Simulation summary

| Compound | System | Functional | Remark | Result |
|---|---|---|---|---|
| decomposition of Mo(C6H6)2* to Mo(C6H6)* + C6H6* on t-MoSi2(112) with Si termination and a precoverage of 4.8 CH3/nm² | 1.65 nm² cell | harmonic transition-state theory on rev-vdW-DF2 | this method missed its lab check on clean surfaces' barriers; the barrier may be too high, as the path starts above the reactants' lowest state; the layer rearranges into a higher form than its reference, and a lower one may exist; the path may rise further; only an estimate, as no saddle converged; may be too fast, as any rise to the separated fragments isn't counted | log10 of the forward rate constant in s⁻¹ (200 °C) 2.6; log10 of the forward rate constant in s⁻¹ (300 °C) 4.1; log10 of the forward rate constant in s⁻¹ (400 °C) 5.2; log10 of the reaction probability per collision from the gas (300 °C, if the layer doesn't block it) -8.2 |
| Al(CH3CH(CH2)CH3)2Cl* → Al(CH3CH(CH2)CH3)2* + Cl* step on η2-CuAl(001), Al/Cu-terminated, Miller indices for b < c < a | - | harmonic transition-state theory on rev-vdW-DF2 | this method missed its lab check on barriers | log10 of the forward rate constant in s⁻¹ (200 °C) 8.0; log10 of the forward rate constant in s⁻¹ (300 °C) 8.9; log10 of the forward rate constant in s⁻¹ (400 °C) 9.6; log10 of the backward rate constant in s⁻¹ (300 °C, per site at unit coverages) 10.4; log10 of the reaction probability per collision from the gas (300 °C) 0.0 |
| N2O* → N2* + O* on ethylbenzene-precovered Mo(110) (1.7 molecules/nm²) | 1.75 nm² cell, PhEt: ethylbenzene | harmonic transition-state theory on rev-vdW-DF2 | this method missed its lab check on clean surfaces' barriers; it may split as it lands; the layer rearranges into a higher form than its reference, and a lower one may exist; the search may have missed a lower arrangement of the layer; no saddle was found on the path | log10 of the forward rate constant in s⁻¹ (200 °C) 11.9; log10 of the forward rate constant in s⁻¹ (300 °C) 12.2; log10 of the forward rate constant in s⁻¹ (400 °C) 12.4 |
| reaction SiHCl3* → SiCl3* + H* on Si-terminated NiSi2(111) precovered with 1.7 PF3 per nm² | 1.15 nm² cell | harmonic transition-state theory on r²SCAN+rVV10//rev-vdW-DF2 | the same calculation in rev-vdW-DF2 missed its lab check on clean surfaces' barriers; may be too fast, as any rise to the separated fragments isn't counted | log10 of the forward rate constant in s⁻¹ (200 °C) 7.8; log10 of the forward rate constant in s⁻¹ (300 °C) 8.5; log10 of the forward rate constant in s⁻¹ (400 °C) 9.1; log10 of the reaction probability per collision from the gas (300 °C, if the layer doesn't block it) -4.0 |
| the reaction COOH* → CO2* + H* on Rh(211) precovered with 5.6 CO per nm² | 1.07 nm² cell | harmonic transition-state theory on rev-vdW-DF2 | this method missed its lab check on clean surfaces' barriers; the barrier may be too high, as the path starts above the reactants' lowest state | log10 of the forward rate constant in s⁻¹ (200 °C) 4.7; log10 of the forward rate constant in s⁻¹ (300 °C) 6.2; log10 of the forward rate constant in s⁻¹ (400 °C) 7.2; log10 of the backward rate constant in s⁻¹ (300 °C, per site at unit coverages) 3.5 |
| the reaction SiFI2* → SiFI* + I* on Ni/Si-terminated NiSi(010) (axes b < a < c) | - | harmonic transition-state theory on optB88-vdW//rev-vdW-DF2 | the same calculation in rev-vdW-DF2 missed its lab check on barriers | log10 of the forward rate constant in s⁻¹ (200 °C) 11.0; log10 of the forward rate constant in s⁻¹ (300 °C) 11.2; log10 of the forward rate constant in s⁻¹ (400 °C) 11.3; log10 of the backward rate constant in s⁻¹ (300 °C, per site at unit coverages) 4.4 |
| Ti(CH3)Cl* → TiCl* + CH3* on Al3Ti(110) with Al termination and an Al(CH3) precoverage of 5.7 per nm² | 1.4 nm² cell | harmonic transition-state theory on RPBE//rev-vdW-DF2 | the layer has a lower arrangement that the search missed; the saddle has no imaginary mode on a rigid slab; the search may have missed a lower arrangement of the layer | log10 of the forward rate constant in s⁻¹ (200 °C) 5.4; log10 of the forward rate constant in s⁻¹ (300 °C) 6.7; log10 of the forward rate constant in s⁻¹ (400 °C) 7.6 |
| reaction Ru(CH2CHCHCH2)(PhEt)* → Ru(CH2CHCCH2)(PhEt)* + H* on Ru(10-15) precovered with 5.9 O per nm² | 1.69 nm² cell, PhEt: ethylbenzene | harmonic transition-state theory on r²SCAN+rVV10//rev-vdW-DF2 | the same calculation in rev-vdW-DF2 missed its lab check on clean surfaces' barriers; the layer rearranges into a higher form than its reference, and a lower one may exist; the search may have missed a lower arrangement of the layer; may be too fast, as any rise to the separated fragments isn't counted | log10 of the forward rate constant in s⁻¹ (200 °C) 7.6; log10 of the forward rate constant in s⁻¹ (300 °C) 8.5; log10 of the forward rate constant in s⁻¹ (400 °C) 9.2; log10 of the reaction probability per collision from the gas (300 °C, if the layer doesn't block it) 0.0 |
| the reaction Ta(CH3)3Cl2* → Ta(CH3)3Cl* + Cl* on Al-terminated Al3Ta(110) precovered with 17.2 Al per nm² | 1.4 nm² cell | harmonic transition-state theory on r²SCAN+rVV10//rev-vdW-DF2 | the same calculation in rev-vdW-DF2 missed its lab check on clean surfaces' barriers; may be too fast, as any rise to the separated fragments isn't counted | log10 of the forward rate constant in s⁻¹ (200 °C) 8.8; log10 of the forward rate constant in s⁻¹ (300 °C) 9.4; log10 of the forward rate constant in s⁻¹ (400 °C) 9.9; log10 of the reaction probability per collision from the gas (300 °C) -4.0 |
| reaction AlH(Cp)* → Al(Cp)* + H* on Al/Ru-terminated RuAl(110) | - | harmonic transition-state theory on rev-vdW-DF2 | this method missed its lab check on barriers; an adsorbate's ring lies on the surface, and has nearly left its metal | log10 of the forward rate constant in s⁻¹ (200 °C) 12.1; log10 of the forward rate constant in s⁻¹ (300 °C) 12.3; log10 of the forward rate constant in s⁻¹ (400 °C) 12.5 |
| the reaction ZrF* + H* → Zr* + HF* on Si-terminated ZrSi2(021) (axes c < a < b) | - | harmonic transition-state theory on rev-vdW-DF2 | this method missed its lab check on barriers; the saddle is only one stage's, and another may be higher; DFT didn't follow the whole path | log10 of the forward rate constant in s⁻¹ (200 °C, per site at unit coverages) -15.1; log10 of the forward rate constant in s⁻¹ (300 °C, per site at unit coverages) -10.1; log10 of the forward rate constant in s⁻¹ (400 °C, per site at unit coverages) -6.5; log10 of the backward rate constant in s⁻¹ (300 °C, per site at unit coverages) 12.1 |
| reaction SiHCl3* → SiHCl2* + Cl* on Si-terminated IrSi(011) (axes b < a < c) precovered with 7.6 Si per nm² | 1.57 nm² cell | harmonic transition-state theory on r²SCAN+rVV10//rev-vdW-DF2 | the same calculation in rev-vdW-DF2 missed its lab check on clean surfaces' barriers; the saddle is mainly another motion than the bond's breaking | log10 of the forward rate constant in s⁻¹ (200 °C) 7.9; log10 of the forward rate constant in s⁻¹ (300 °C) 8.6; log10 of the forward rate constant in s⁻¹ (400 °C) 9.2; log10 of the reaction probability per collision from the gas (300 °C) -3.5 |
| reaction NiCp(NO)* → Ni(cyclo[CCHCHCHCH])(NO)* + H* on Al/Ni-terminated NiAl(110) precovered with 6.4 CH3 per nm² | 0.94 nm² cell | harmonic transition-state theory on r²SCAN+rVV10//rev-vdW-DF2 | the same calculation in rev-vdW-DF2 missed its lab check on clean surfaces' barriers; the layer rearranges into a higher form than its reference, and a lower one may exist; may be too fast, as any rise to the separated fragments isn't counted | log10 of the forward rate constant in s⁻¹ (200 °C) -8.3; log10 of the forward rate constant in s⁻¹ (300 °C) -4.6; log10 of the forward rate constant in s⁻¹ (400 °C) -1.9; log10 of the reaction probability per collision from the gas (300 °C, if the layer doesn't block it) -6.1 |
| reaction Zr(CH3O)(MeCp)2(CH2)* → Zr(CH3O)(MeCp)2* + CH2* on Al-terminated D023-ZrAl3(110) | - | harmonic transition-state theory on r²SCAN+rVV10//rev-vdW-DF2 | the same calculation in rev-vdW-DF2 missed its lab check on barriers; no saddle, and the path may rise further | log10 of the forward rate constant in s⁻¹ (200 °C) 1.3; log10 of the forward rate constant in s⁻¹ (300 °C) 3.4; log10 of the forward rate constant in s⁻¹ (400 °C) 4.8; log10 of the backward rate constant in s⁻¹ (300 °C, per site at unit coverages) 1.5 |
| the reaction Co(CH2CHCH2)(CO)3* → Co(CO)3* + CH2CHCH2* on Si-terminated CoSi2(111) precovered with 8.1 H per nm² | 1.49 nm² cell | harmonic transition-state theory on r²SCAN+rVV10//rev-vdW-DF2 | the same calculation in rev-vdW-DF2 missed its lab check on clean surfaces' barriers; the layer has a lower arrangement that the search missed; a lower path may have been missed; may be too fast, as any rise to the separated fragments isn't counted | log10 of the forward rate constant in s⁻¹ (200 °C) 8.5; log10 of the forward rate constant in s⁻¹ (300 °C) 9.5; log10 of the forward rate constant in s⁻¹ (400 °C) 10.1 |
| elementary step Al(C2H5)2(Cp)* -> Al(C2H5)2* + (Cp)* on the Al/Co-terminated CoAl(110) slab | - | harmonic transition-state theory on optB88-vdW//rev-vdW-DF2 | the same calculation in rev-vdW-DF2 missed its lab check on barriers; an adsorbate's ring lies on the surface, and has nearly left its metal; the program warned about an electronic state; no saddle was found on the path | log10 of the forward rate constant in s⁻¹ (200 °C) 10.6; log10 of the forward rate constant in s⁻¹ (300 °C) 11.4; log10 of the forward rate constant in s⁻¹ (400 °C) 12.0 |
| reaction CH3* → CH2* + H* on Si-terminated NbSi2(10-12) precovered with 7.8 CH3 per nm² | 1.53 nm² cell | harmonic transition-state theory on r²SCAN+rVV10//rev-vdW-DF2 | the same calculation in rev-vdW-DF2 missed its lab check on clean surfaces' barriers; the surface itself rearranges; the layer rearranges into a higher form than its reference, and a lower one may exist; may include a further rebuilding of the surface | log10 of the forward rate constant in s⁻¹ (200 °C) 7.0; log10 of the forward rate constant in s⁻¹ (300 °C) 8.0; log10 of the forward rate constant in s⁻¹ (400 °C) 8.7 |
| the reaction WCl5* → WCl4* + Cl* on Si-terminated tetragonal WSi2(112) precovered with 5.6 I per nm² | 1.24 nm² cell | harmonic transition-state theory on r²SCAN+rVV10//rev-vdW-DF2 | the same calculation in rev-vdW-DF2 missed its lab check on clean surfaces' barriers; the surface itself rearranges; the layer rearranges into a higher form than its reference, and a lower one may exist; the layer has a lower arrangement that the search missed; may include a further rebuilding of the surface; may be too fast, as any rise to the separated fragments isn't counted | log10 of the forward rate constant in s⁻¹ (200 °C) 9.4; log10 of the forward rate constant in s⁻¹ (300 °C) 9.9; log10 of the forward rate constant in s⁻¹ (400 °C) 10.3 |
| CH3C(CH2)N* dissociating to CH3C(CH)N* + H* on Al/Cu-terminated θ-CuAl2(101) | - | harmonic transition-state theory on r²SCAN+rVV10//rev-vdW-DF2 | the same calculation in rev-vdW-DF2 missed its lab check on barriers; the surface itself rearranges | log10 of the forward rate constant in s⁻¹ (200 °C) 2.5; log10 of the forward rate constant in s⁻¹ (300 °C) 4.3; log10 of the forward rate constant in s⁻¹ (400 °C) 5.6; log10 of the backward rate constant in s⁻¹ (300 °C, per site at unit coverages) 2.0 |
| elementary step *HCO → *CH + *O over Sc/Si-terminated ScSi(010) (lattice parameters ordered c < a < b) | - | harmonic transition-state theory on r²SCAN+rVV10//rev-vdW-DF2 | the same calculation in rev-vdW-DF2 missed its lab check on barriers | log10 of the forward rate constant in s⁻¹ (200 °C) 5.1; log10 of the forward rate constant in s⁻¹ (300 °C) 6.5; log10 of the forward rate constant in s⁻¹ (400 °C) 7.6; log10 of the backward rate constant in s⁻¹ (300 °C, per site at unit coverages) -2.4 |
| SiCl(CH3)3(a) → SiCl(CH3)2(a) + CH3(a) on the nickel (111) surface | - | harmonic transition-state theory on rev-vdW-DF2 | this method missed its lab check on barriers; a lower path, on which other bonds change too, may exist | log10 of the forward rate constant in s⁻¹ (200 °C) -3.0; log10 of the forward rate constant in s⁻¹ (300 °C) -0.5; log10 of the forward rate constant in s⁻¹ (400 °C) 1.2; log10 of the backward rate constant in s⁻¹ (300 °C, per site at unit coverages) -4.9; log10 of the reaction probability per collision from the gas (300 °C) -11.8 |
| reaction IrO(EtCp)* → IrO* + (EtCp)* on Ir(211) | - | harmonic transition-state theory on RPBE//rev-vdW-DF2 | an adsorbate's ring lies on the surface, and has nearly left its metal; no saddle, as the path falls straight to the products | log10 of the forward rate constant in s⁻¹ (200 °C) 10.8; log10 of the forward rate constant in s⁻¹ (300 °C) 11.1; log10 of the forward rate constant in s⁻¹ (400 °C) 11.4 |
| reaction Co(iPr-amd)2* → Co(CH3CH(CH3)NC(CH3)NC(CH3)CH3)(iPr-amd)* + H* on Co/Si-terminated CoSi(100) precovered with 10.2 H per nm² | 1.56 nm² cell, iPr-amd: N,N'-diisopropylacetamidinate | harmonic transition-state theory on r²SCAN+rVV10//rev-vdW-DF2 | the same calculation in rev-vdW-DF2 missed its lab check on clean surfaces' barriers; the energy of spin polarization is rev-vdW-DF2's; close to its periodic image, so may depend on the cell's size; the barrier may be far too high, as the path may not begin at the reactant's lowest pose; the slab's lower magnetic state isn't used; may be too fast, as any rise to the separated fragments isn't counted; may be bound too weakly, as this method favours another spin | log10 of the forward rate constant in s⁻¹ (200 °C) 4.1; log10 of the forward rate constant in s⁻¹ (300 °C) 5.6; log10 of the forward rate constant in s⁻¹ (400 °C) 6.7 |
| the reaction HCO* → CO* + H* on Si-terminated Mo5Si3(110) | - | harmonic transition-state theory on rev-vdW-DF2 | this method missed its lab check on barriers | log10 of the forward rate constant in s⁻¹ (200 °C) 6.2; log10 of the forward rate constant in s⁻¹ (300 °C) 7.5; log10 of the forward rate constant in s⁻¹ (400 °C) 8.4; log10 of the backward rate constant in s⁻¹ (300 °C, per site at unit coverages) 0.1 |
| reaction Ti(N(CH3)2)2Cl2* → Ti(N(CH3)2)2Cl* + Cl* on Si-terminated C54-TiSi2(111) precovered with 13.9 H per nm² | 1.36 nm² cell | harmonic transition-state theory on r²SCAN+rVV10//rev-vdW-DF2 | the same calculation in rev-vdW-DF2 missed its lab check on clean surfaces' barriers; the surface itself rearranges; may include a further rebuilding of the surface; may be too fast, as any rise to the separated fragments isn't counted | log10 of the forward rate constant in s⁻¹ (200 °C) 0.4; log10 of the forward rate constant in s⁻¹ (300 °C) 2.4; log10 of the forward rate constant in s⁻¹ (400 °C) 3.8 |
| SiH3* dissociation to SiH2* + H* over Si-terminated HfSi(210) (lattice constants b < c < a) | - | harmonic transition-state theory on rev-vdW-DF2 | this method missed its lab check on barriers | log10 of the forward rate constant in s⁻¹ (200 °C) 11.2; log10 of the forward rate constant in s⁻¹ (300 °C) 11.6; log10 of the forward rate constant in s⁻¹ (400 °C) 11.8; log10 of the backward rate constant in s⁻¹ (300 °C, per site at unit coverages) 11.4 |
| reaction Ni(CO)4* → Ni(CO)3* + CO* on Ni-terminated δ-Ni2Si(100) (axes b < a < c) precovered with 4.8 I per nm² | 1.05 nm² cell | harmonic transition-state theory on r²SCAN+rVV10//rev-vdW-DF2 | the same calculation in rev-vdW-DF2 missed its lab check on clean surfaces' barriers; the layer rearranges into a higher form than its reference, and a lower one may exist; it may split as it lands; the saddle has no imaginary mode on a rigid slab; may be too fast, as any rise to the separated fragments isn't counted | log10 of the forward rate constant in s⁻¹ (200 °C) 12.1; log10 of the forward rate constant in s⁻¹ (300 °C) 12.2; log10 of the forward rate constant in s⁻¹ (400 °C) 12.2 |
| reaction Al(iPr-amd)(CH3)* → Al(iPr-amd)* + CH3* on Al-terminated Ni2Al3(10-11) | iPr-amd: N,N'-diisopropylacetamidinate | harmonic transition-state theory on rev-vdW-DF2 | this method missed its lab check on barriers; a much lower path may exist | log10 of the forward rate constant in s⁻¹ (200 °C) 2.6; log10 of the forward rate constant in s⁻¹ (300 °C) 4.9; log10 of the forward rate constant in s⁻¹ (400 °C) 6.5; log10 of the backward rate constant in s⁻¹ (300 °C, per site at unit coverages) 7.0 |
| the reaction Mo(PF3)5* → Mo(PF3)4* + PF3* on Mo/N-terminated β-Mo2N(001) | - | harmonic transition-state theory on r²SCAN+rVV10//rev-vdW-DF2 | the same calculation in rev-vdW-DF2 missed its lab check on barriers; the path may rise further; a lower path, on which other bonds change too, may exist; only an estimate, as no saddle converged | log10 of the forward rate constant in s⁻¹ (200 °C) 6.7; log10 of the forward rate constant in s⁻¹ (300 °C) 7.7; log10 of the forward rate constant in s⁻¹ (400 °C) 8.3; log10 of the backward rate constant in s⁻¹ (300 °C, per site at unit coverages) -5.4 |
| reaction ScHCp2* + H* → ScCp2* + H2* on Al/Sc-terminated Al3Sc(111) | - | harmonic transition-state theory on optB88-vdW//rev-vdW-DF2 | the same calculation in rev-vdW-DF2 missed its lab check on barriers; an adsorbate's ring lies on the surface, and has nearly left its metal; only an estimate, as no saddle converged | log10 of the forward rate constant in s⁻¹ (200 °C, per site at unit coverages) -0.1; log10 of the forward rate constant in s⁻¹ (300 °C, per site at unit coverages) 2.2; log10 of the forward rate constant in s⁻¹ (400 °C, per site at unit coverages) 3.8 |
| reaction TaCp2(NH)* → TaCp2* + NH* on N-terminated ε-TaN(10-11) | - | harmonic transition-state theory on r²SCAN+rVV10//rev-vdW-DF2 | the same calculation in rev-vdW-DF2 missed its lab check on barriers | log10 of the forward rate constant in s⁻¹ (200 °C) 2.7; log10 of the forward rate constant in s⁻¹ (300 °C) 4.6; log10 of the forward rate constant in s⁻¹ (400 °C) 5.9; log10 of the backward rate constant in s⁻¹ (300 °C, per site at unit coverages) 0.5 |
| reaction SiH2Cl2* → SiHCl2* + H* on Si-terminated PtSi(011) (axes b < a < c) precovered with 3.8 CH3 per nm² | 1.58 nm² cell | harmonic transition-state theory on r²SCAN+rVV10//rev-vdW-DF2 | the same calculation in rev-vdW-DF2 missed its lab check on clean surfaces' barriers | log10 of the forward rate constant in s⁻¹ (200 °C) 9.9; log10 of the forward rate constant in s⁻¹ (300 °C) 10.3; log10 of the forward rate constant in s⁻¹ (400 °C) 10.5; log10 of the backward rate constant in s⁻¹ (300 °C, per site at unit coverages) -2.6; log10 of the reaction probability per collision from the gas (300 °C, if the layer doesn't block it) -1.8 |